orthorhombic IrSb2 (Pnnm) was studied in r2SCAN meta-GGA, where its mean interband ε2 from 800 to 2500 nm equals 8.4. LaZn2AlGe (P4/nmm) was studied in r2SCAN meta-GGA, where its quadrupole coupling size (Al) equals 7.62 MHz, its highest NQR line (Al) equals 2.29 MHz, its field gradient Vzz (Ge) equals 3.80 ×10²¹ V/m², its field gradient's asymmetry (Ge) equals 0.00, its quadrupole coupling size (Ge) equals 18.0 MHz and its highest NQR line (Ge) equals 3.00 MHz. tetragonal BiSn4Mg5 (P4/mmm) was studied in r2SCAN meta-GGA, where its resistivity times mean free path along worst axis equals 14.4 ×10⁻¹⁶ Ω m². Within r2SCAN meta-GGA, the Mössbauer signal from 119Sn nuclei in tetragonal SnPd2Tb2 (P4/mbm) is found to have an isomer shift against CaSnO3 or SnO2 (Sn) of 1.83 mm/s, a quadrupole splitting (Sn) of -0.74 mm/s, a field gradient Vzz (Sn) of 8.88 ×10²¹ V/m² and a field gradient's asymmetry (Sn) of 0.00.